Simulation summary

Sn2NiF6 (tin nickel fluoride) [P-3, No. 147], (10-10) facet, 15.2 Å thick layer; GGA-PBEsol; computed band gap 1.00 eV
Sc2Ti2Sn2N (scandium titanium tin nitride) [I4/mmm, No. 139]; HSE; computed band gap 0.00 eV
In3Al2AsSb4(100) slab [C2, No. 5], 9.9 Å thick layer; HSE; computed band gap 1.33 eV
Sn3Sb2As [I4/mmm, No. 139]; HSE12; computed band gap 0.00 eV
Pt2PdSi4 (platinum palladium silicide) [R-3m, No. 166], (11-20) facet, 9.6 Å thick layer; HISS; computed band gap 0.00 eV
Sr-Ca-Mg compound SrCa4Mg, thin (110)-oriented layer, ca. 8 Å thick, in the ordered crystal's own setting; r²SCAN; computed band gap 0.00 eV
RbKPb2Sb2 (rubidium potassium lead antimonide) [Cm, No. 8]; BEEF-vdW; computed band gap 0.41 eV
Sb4STe5 [Cm], sheet, 2 layers; HSEsol; computed band gap 0.56 eV